| Crystal | Space group | System | Functional | E$_{surf}$ [J/m2] |
|---|---|---|---|---|
| orthorhombic ZnGeN2 | Pna21 | (120) surface | r²SCAN | 1.85 |